First-principles data

| Compound | Case | Theory | Remark | C_Q (e²qQ/h) of ¹¹⁵In [MHz] | EFG tensor asymmetry |
|---|---|---|---|---|---|
| amorphous-phase InGaZnO4 | In atom (with a share of the trapped electrons; neighbours O at 2.15, 2.17, 2.27 and 2.35 Å; nearest metal Zn at 2.69 Å; 3.96 Å from the defect) at interstitial H (charge -1; as a hydroxyl; nearest metals Ga at 2.3 Å, Ga at 2.4 Å, Ga at 2.7 Å, Zn at 2.7 Å and Zn at 2.7 Å) | r2SCAN | such values missed their lab check, which had only other elements; a learned potential made the glass; the structure isn't a minimum in HSE06; it may ionize in a larger cell; metals trap two of the electrons, and in HSE06 such forms are almost never as stable as charge +1; includes a lasting rearrangement of the glass | -243 | 0.69 |